Relaxed structures from a DFT study of atomic H adsorbed on Si-terminated NbSi2(10-12) precovered with 9.1 Cl per nm²

They can include metastable forms and reference structures, such as a clean host or a free molecule. Learned potentials proposed many of the starting structures, and made any amorphous part.

A slab (Cl14HNb27Si60), relaxed in rev-vdW-DF2 with the first 45 atoms held:
102
Lattice="14.3393 0 0 -4.658 10.7008 0 0 0 22.5" pbc="T T F"
Si 10.837 1.617 6
Si 6.56 2.243 6.037
Si -0.275 5.184 6
Si 9.787 5.81 6.037
Si 2.952 8.751 6
Si -1.325 9.377 6.037
Si 13.782 0.504 6.487
Si 2.67 4.071 6.487
Si 5.897 7.638 6.487
Nb 8.364 0.541 6.881
Si 4.105 1.081 6.863
Nb 11.592 4.108 6.881
Si 7.332 4.648 6.863
Nb 0.479 7.674 6.881
Si 10.559 8.215 6.863
Nb 0.284 2.986 7.313
Nb 3.511 6.553 7.313
Nb 6.738 10.12 7.313
Nb 1.702 0.082 7.744
Nb 4.929 3.648 7.744
Nb 8.156 7.215 7.744
Si 9.119 3.031 7.763
Si -1.993 6.598 7.763
Si 1.234 10.165 7.763
Si 12.238 1.901 8.138
Si 1.126 5.468 8.138
Si 4.353 9.035 8.138
Si 6.803 2.023 8.588
Si 2.526 2.649 8.626
Si 10.03 5.59 8.588
Si 5.753 6.216 8.626
Si -1.082 9.157 8.588
Si 8.981 9.783 8.626
Si 9.748 0.911 9.076
Si -1.364 4.478 9.076
Si 1.863 8.045 9.076
Nb 4.331 0.947 9.47
Si 0.071 1.487 9.451
Nb 7.558 4.514 9.47
Si 3.298 5.054 9.451
Nb 10.785 8.081 9.47
Si 6.525 8.621 9.451
Nb 10.589 3.393 9.901
Nb -0.523 6.96 9.901
Nb 2.704 10.526 9.901
Nb 12.006 0.483 10.305
Si 5.104 3.442 10.327
Nb 0.889 4.048 10.278
Nb 4.123 7.609 10.33
Si 8.319 6.999 10.356
Si -2.774 10.601 10.354
Si 8.224 2.292 10.706
Si 11.406 5.847 10.671
Si 0.294 9.407 10.716
Si 2.763 2.454 11.09
Si 4.954 10.215 11.142
Si 1.717 6.652 11.245
Si 9.218 9.553 11.225
Si 12.849 3.045 11.294
Si 5.938 5.982 11.281
Si 5.739 1.331 11.654
Si 8.918 4.875 11.685
Si -2.188 8.553 11.794
Nb 3.534 4.901 11.991
Si -0.785 5.372 12.001
Nb 6.783 8.558 11.957
Si 2.445 8.994 12.049
Nb 0.311 1.362 12.051
Si 10.384 1.927 12.143
Nb 6.614 3.716 12.444
Nb 3.321 0.313 12.571
Nb 9.754 7.305 12.558
Nb 7.964 0.742 12.795
Nb 11.145 4.469 12.819
Si 12.055 0.371 12.916
Si 4.488 8.009 12.908
Nb 0.092 7.962 13.003
Si 1.233 5.022 13.076
Si 4.315 2.695 13.199
Si 7.365 6.301 13.29
Si -3.705 9.976 13.32
Si -2.198 6.734 13.369
Si 0.951 10.343 13.565
Si 1.919 2.739 13.683
Si 8.895 3.038 13.686
Si 5.372 10.111 13.863
Cl 4.031 6.278 14.14
Si 13.48 1.714 14.29
H 0.867 8.938 14.43
Cl 9.93 5.722 14.68
Cl 9.403 8.809 14.689
Cl 5.585 3.356 14.881
Cl 12.501 3.577 14.871
Cl 1.079 6.245 14.871
Cl -2.188 10.528 14.981
Cl 6.873 0.379 15.156
Cl -1.589 7.545 15.213
Cl 6.947 6.455 15.358
Cl 9.134 2.834 15.77
Cl 1.994 3.038 15.782
Cl 5.65 9.768 15.909
Cl 13.582 0.943 16.207

A slab (Cl14HNb27Si60), relaxed in rev-vdW-DF2 with the first 45 atoms held:
102
Lattice="14.3393 0 0 -4.658 10.7008 0 0 0 22.5" pbc="T T F"
Si 10.837 1.617 6
Si 6.56 2.243 6.037
Si -0.275 5.184 6
Si 9.787 5.81 6.037
Si 2.952 8.751 6
Si -1.325 9.377 6.037
Si 13.782 0.504 6.487
Si 2.67 4.071 6.487
Si 5.897 7.638 6.487
Nb 8.364 0.541 6.881
Si 4.105 1.081 6.863
Nb 11.592 4.108 6.881
Si 7.332 4.648 6.863
Nb 0.479 7.674 6.881
Si 10.559 8.215 6.863
Nb 0.284 2.986 7.313
Nb 3.511 6.553 7.313
Nb 6.738 10.12 7.313
Nb 1.702 0.082 7.744
Nb 4.929 3.648 7.744
Nb 8.156 7.215 7.744
Si 9.119 3.031 7.763
Si -1.993 6.598 7.763
Si 1.234 10.165 7.763
Si 12.238 1.901 8.138
Si 1.126 5.468 8.138
Si 4.353 9.035 8.138
Si 6.803 2.023 8.588
Si 2.526 2.649 8.626
Si 10.03 5.59 8.588
Si 5.753 6.216 8.626
Si -1.082 9.157 8.588
Si 8.981 9.783 8.626
Si 9.748 0.911 9.076
Si -1.364 4.478 9.076
Si 1.863 8.045 9.076
Nb 4.331 0.947 9.47
Si 0.071 1.487 9.451
Nb 7.558 4.514 9.47
Si 3.298 5.054 9.451
Nb 10.785 8.081 9.47
Si 6.525 8.621 9.451
Nb 10.589 3.393 9.901
Nb -0.523 6.96 9.901
Nb 2.704 10.526 9.901
Nb 11.998 0.471 10.259
Nb 0.909 4.074 10.295
Si 8.335 6.998 10.348
Nb 4.125 7.62 10.313
Si -2.8 10.61 10.345
Si 5.079 3.452 10.351
Si 8.227 2.288 10.7
Si 11.446 5.843 10.683
Si 0.29 9.417 10.67
Si 4.978 10.239 11.126
Si 5.913 5.963 11.218
Si 1.73 6.637 11.21
Si 2.72 2.448 11.295
Si 12.826 3.043 11.262
Si 9.213 9.552 11.27
Si 5.723 1.359 11.722
Si 8.95 4.875 11.687
Si -2.239 8.546 11.766
Nb 3.496 4.946 12.014
Nb 6.781 8.549 11.966
Si 2.444 8.996 11.983
Nb 0.233 1.358 12.088
Si 10.455 1.884 12.133
Si -0.661 5.35 12.098
Nb 3.373 0.21 12.442
Nb 6.651 3.744 12.408
Nb 9.779 7.278 12.572
Nb 7.972 0.744 12.787
Nb 11.187 4.456 12.836
Si 12.198 0.35 12.869
Si 1.134 3.73 12.884
Nb 0.097 7.984 12.869
Si 4.478 8.121 12.883
Si 7.391 6.306 13.088
Si 4.28 2.764 13.278
Si -2.158 6.734 13.332
Si -3.609 10.07 13.366
Si 0.995 10.271 13.528
Si 8.979 2.96 13.677
Si 1.312 5.849 13.816
Si 5.445 10.201 13.84
Cl 3.99 6.433 14.177
H 1.158 8.671 14.254
Si -0.388 1.923 14.594
Cl 6.728 5.047 14.736
Cl 9.94 5.721 14.72
Cl 9.662 8.782 14.725
Cl 12.508 3.625 14.887
Cl -2.019 10.658 14.917
Cl 6.815 0.369 15.139
Cl -1.294 7.519 15.106
Cl 4.3 2.782 15.38
Cl 9.219 2.751 15.761
Cl 5.524 9.495 15.825
Cl 12.852 0.664 15.903
Cl 1.442 5.761 15.904
Cl 1.004 2.569 16.01

A slab (Cl14HNb27Si60), relaxed in rev-vdW-DF2 with the first 45 atoms held:
102
Lattice="14.3393 0 0 -4.658 10.7008 0 0 0 22.5" pbc="T T F"
Si 10.837 1.617 6
Si 6.56 2.243 6.037
Si -0.275 5.184 6
Si 9.787 5.81 6.037
Si 2.952 8.751 6
Si -1.325 9.377 6.037
Si 13.782 0.504 6.487
Si 2.67 4.071 6.487
Si 5.897 7.638 6.487
Nb 8.364 0.541 6.881
Si 4.105 1.081 6.863
Nb 11.592 4.108 6.881
Si 7.332 4.648 6.863
Nb 0.479 7.674 6.881
Si 10.559 8.215 6.863
Nb 0.284 2.986 7.313
Nb 3.511 6.553 7.313
Nb 6.738 10.12 7.313
Nb 1.702 0.082 7.744
Nb 4.929 3.648 7.744
Nb 8.156 7.215 7.744
Si 9.119 3.031 7.763
Si -1.993 6.598 7.763
Si 1.234 10.165 7.763
Si 12.238 1.901 8.138
Si 1.126 5.468 8.138
Si 4.353 9.035 8.138
Si 6.803 2.023 8.588
Si 2.526 2.649 8.626
Si 10.03 5.59 8.588
Si 5.753 6.216 8.626
Si -1.082 9.157 8.588
Si 8.981 9.783 8.626
Si 9.748 0.911 9.076
Si -1.364 4.478 9.076
Si 1.863 8.045 9.076
Nb 4.331 0.947 9.47
Si 0.071 1.487 9.451
Nb 7.558 4.514 9.47
Si 3.298 5.054 9.451
Nb 10.785 8.081 9.47
Si 6.525 8.621 9.451
Nb 10.589 3.393 9.901
Nb -0.523 6.96 9.901
Nb 2.704 10.526 9.901
Nb 12.004 0.481 10.277
Nb 0.898 4.08 10.307
Si 8.325 6.997 10.317
Nb 4.122 7.592 10.285
Si 5.092 3.442 10.372
Si -2.747 10.59 10.378
Si 8.218 2.28 10.68
Si 11.425 5.875 10.684
Si 0.308 9.421 10.722
Si 12.878 3.11 11.186
Si 5.975 5.965 11.225
Si 1.709 6.658 11.22
Si 9.178 9.541 11.183
Si 4.952 10.221 11.229
Si 2.618 2.432 11.325
Si 5.703 1.303 11.694
Si 8.926 4.925 11.689
Si -2.184 8.452 11.674
Nb 3.542 5.011 11.985
Si -0.767 5.453 12.03
Nb 6.756 8.506 11.963
Nb 0.223 1.37 12.091
Si 10.492 1.823 12.116
Si 2.477 9.014 12.123
Nb 9.834 7.336 12.409
Nb 3.409 0.118 12.624
Nb 6.591 3.713 12.581
Si 12.261 0.225 12.822
Nb 7.973 0.913 12.823
Nb 11.206 4.391 12.789
Si 4.451 7.989 12.841
Nb 0.004 7.987 12.855
Si 4.207 2.797 13.075
Si 7.513 6.397 13.116
Si -3.734 9.879 13.132
Si 1.249 5.105 13.228
Si 8.98 3.18 13.365
Si -2.232 6.63 13.695
Si 1.208 10.212 13.698
Si 12.644 2.391 13.766
Si 0.848 2.968 14.032
H -1.757 4.043 14.079
Cl 3.976 6.371 14.175
Si 6.237 9.389 14.239
Cl 6.739 2.203 14.74
Cl 9.733 8.68 14.726
Cl -1.397 9.244 14.672
Cl 3.517 1.683 14.802
Cl 6.811 5.347 14.829
Cl 0.981 6.625 14.872
Cl 4.629 10.682 14.91
Cl 9.869 4.067 15.078
Cl 12.253 1.797 15.758
Cl -2.204 6.427 15.809
Cl 1.516 9.92 15.766
Cl 0.907 3.063 16.117
Cl 6.746 8.73 16.128

A slab (Cl14Nb27Si60), relaxed in rev-vdW-DF2 with the first 45 atoms held:
101
Lattice="14.3393 0 0 -4.658 10.7008 0 0 0 22.5" pbc="T T F"
Si 10.837 1.617 6
Si 6.56 2.243 6.037
Si -0.275 5.184 6
Si 9.787 5.81 6.037
Si 2.952 8.751 6
Si -1.325 9.377 6.037
Si 13.782 0.504 6.487
Si 2.67 4.071 6.487
Si 5.897 7.638 6.487
Nb 8.364 0.541 6.881
Si 4.105 1.081 6.863
Nb 11.592 4.108 6.881
Si 7.332 4.648 6.863
Nb 0.479 7.674 6.881
Si 10.559 8.215 6.863
Nb 0.284 2.986 7.313
Nb 3.511 6.553 7.313
Nb 6.738 10.12 7.313
Nb 1.702 0.082 7.744
Nb 4.929 3.648 7.744
Nb 8.156 7.215 7.744
Si 9.119 3.031 7.763
Si -1.993 6.598 7.763
Si 1.234 10.165 7.763
Si 12.238 1.901 8.138
Si 1.126 5.468 8.138
Si 4.353 9.035 8.138
Si 6.803 2.023 8.588
Si 2.526 2.649 8.626
Si 10.03 5.59 8.588
Si 5.753 6.216 8.626
Si -1.082 9.157 8.588
Si 8.981 9.783 8.626
Si 9.748 0.911 9.076
Si -1.364 4.478 9.076
Si 1.863 8.045 9.076
Nb 4.331 0.947 9.47
Si 0.071 1.487 9.451
Nb 7.558 4.514 9.47
Si 3.298 5.054 9.451
Nb 10.785 8.081 9.47
Si 6.525 8.621 9.451
Nb 10.589 3.393 9.901
Nb -0.523 6.96 9.901
Nb 2.704 10.526 9.901
Nb 11.999 0.47 10.257
Nb 0.906 4.066 10.287
Nb 4.13 7.625 10.313
Si -2.804 10.601 10.342
Si 5.082 3.446 10.352
Si 8.336 7 10.352
Si 8.228 2.287 10.696
Si 11.441 5.843 10.688
Si 0.297 9.44 10.669
Si 4.978 10.241 11.127
Si 5.913 5.961 11.219
Si 1.743 6.63 11.186
Si 2.718 2.446 11.297
Si 12.823 3.047 11.268
Si 9.213 9.548 11.275
Si 8.948 4.876 11.687
Si 5.713 1.331 11.76
Si -2.233 8.525 11.751
Nb 3.502 4.945 12.009
Nb 6.783 8.546 11.966
Si 2.43 8.969 12.039
Nb 0.232 1.358 12.082
Si 10.457 1.885 12.13
Si -0.665 5.356 12.102
Nb 3.362 0.203 12.433
Nb 6.654 3.738 12.407
Nb 9.781 7.272 12.583
Nb 7.989 0.755 12.786
Nb 11.183 4.461 12.846
Nb 0.073 7.953 12.766
Si 12.201 0.347 12.861
Si 1.13 3.744 12.878
Si 4.484 8.141 12.898
Si 7.39 6.301 13.091
Si 4.285 2.768 13.276
Si -2.149 6.736 13.358
Si -3.61 10.063 13.356
Si 0.998 10.226 13.506
Si 8.984 2.961 13.685
Si 1.334 5.88 13.811
Si 5.438 10.202 13.847
Cl 3.994 6.433 14.172
Si -0.379 1.93 14.585
Cl 6.722 5.035 14.734
Cl 9.92 5.713 14.732
Cl 9.669 8.783 14.729
Cl 12.523 3.638 14.886
Cl -2.011 10.656 14.905
Cl 6.825 0.321 15.118
Cl -1.222 7.538 15.095
Cl 4.315 2.76 15.376
Cl 9.228 2.738 15.767
Cl 5.54 9.498 15.831
Cl 12.851 0.674 15.888
Cl 1.447 5.747 15.9
Cl 1.017 2.564 16
